Computed values

r2SCAN+rVV10 gives Nb2AlB6 (space group P6/mmm) a plasma frequency along a of 6.01 eV, a plasma frequency along b of 6.01 eV, a plasma frequency along c of 4.97 eV and a highest plasma frequency of any direction of 6.01 eV.
r2SCAN+rVV10 gives BaZnAsF (space group P4/nmm) a magnetic moment of 0.00 μB/atom.
r2SCAN+D4 predicts that Al2(C8H22N2)(PO4)2F2 (space group P-1, no. 2) has a magnetic moment of 0.00 μB/atom.
DFT (r2SCAN) predicts that Mn3Ni (space group P63/mmc) has a magnetic moment of 0.89 μB/atom.
r2SCAN+rVV10 predicts that V2Si2O7 (space group P-1, no. 2) has a bulk modulus of 179 GPa.
DFT (r2SCAN) predicts that Y2SiS (space group I4_1/amd, no. 141) has a density of 4.25 g/cm³, an energy above competing phases of 16 meV/atom, a cohesive energy of 5.59 eV/atom and a states at Fermi level of 0.15 per eV per atom.
r2SCAN with the coupling to phonons gives Mg2RuSi2 (space group C2/m) a Sommerfeld coefficient γ in r2SCAN, with any correction for spin-orbit coupling of 5.91 mJ/(mol K²).
hybrid DFT (HSE06) predicts that TiO(SO4) (titanium oxide sulfate) (space group Pnma, no. 62) has a calculated band gap of 3.77 eV.
r2SCAN, with independent particles predicts that Pb4Hg3 (space group Cm, no. 8) has a film's extinction coefficient k at 365 nm of 3.40 and a film's refractive index n at 365 nm of 1.11.
DFT (r2SCAN) gives the (001) surface of YNi4Cu8 (space group I4/mmm) (no spin) a work function of 4.27 eV.
hybrid DFT (HSE06) gives Sc2Se2S (space group C2/m, no. 12) a calculated least direct gap of 2.37 eV.
DFT (r2SCAN) gives post-perovskite PtCaO3 an electrons' distance to the next band at their edge of 0.05 eV, a holes' least distance to the next band, among the states near their edge of 0.16 eV, a hole mass in the lightest direction of 1.03 mₑ, a hole mass in the heaviest direction of 24.46 mₑ, a distance from the holes' edge to the other spin's of 0.00 eV and a holes' distance to the next band at their edge of 0.32 eV.
DFT (r2SCAN) predicts that SnKSb (space group P6_3mc, no. 186) has a lattice thermal conductivity along a at 300 K by the Boltzmann equation in r2SCAN of 2.66 W/(m K), a lattice thermal conductivity along b at 300 K by the Boltzmann equation in r2SCAN of 2.66 W/(m K), a lattice thermal conductivity along c at 300 K by the Boltzmann equation in r2SCAN of 1.36 W/(m K), a free path beyond which half of the heat is carried at 300 K by the Boltzmann equation in r2SCAN of 33.8 nm, a mean lattice thermal conductivity with one isotope of each element at 300 K by the Boltzmann equation in r2SCAN of 2.25 W/(m K) and a share of the heat-carrying phonons' scattering that is by four-phonon collisions at 300 K by the Boltzmann equation in r2SCAN of 17.1 %.
DFT (r2SCAN) gives the (110) surface plane of ZnCdMg2S4 (space group Pmn2_1, no. 31) a surface energy of 0.54 J/m2.
DFT (r2SCAN) predicts that LaSc2S4 (space group Cmcm) has a density of 3.98 g/cm³, an energy above competing phases of 3 meV/atom, a cohesive energy of 5.73 eV/atom and a states at Fermi level of 0.33 per eV per atom.
r2SCAN+U predicts that Mn2Co2CaO8 (space group Imm2, no. 44) has a bulk modulus of 141 GPa.